Simulation summary

formula, case, theory, remark, total energy relative to the AbA BaB configuration [meV per unit cell], interlayer distance between facing atomic planes [angstrom]
an antiparallel bilayer of WS2 with its upper layer shifted 1/6 of the cell's long diagonal from AbA AcA stacking, "sites lettered from the bottom, anions in capitals, AbA BaB is at 1/3", r2SCAN+rVV10, not checked against measurements, 42.57, 3.457
an antiparallel bilayer of WS2 on MoS2 in AbA CbC stacking, "sites lettered from the bottom, anions in capitals, strained to a common lattice", rev-vdW-DF2, not checked against measurements; sensitive to the choice of valence shells, 17.85, 3.113
a bilayer of H-MoSTe (Te-Mo-S from the bottom) on WSe2 in AbA CbC stacking, "sites lettered from the bottom, anions in capitals, strained to a common lattice", optB86b-vdW, not checked against measurements; sensitive to the choice of valence shells, 37.53, 3.550
antiparallel bilayer of MoSe2 on WSe2 in AbA AcA stacking, "sites lettered from the bottom, anions in capitals, strained to a common lattice", rev-vdW-DF2, not checked against measurements; sensitive to the choice of valence shells, 75.60, 3.756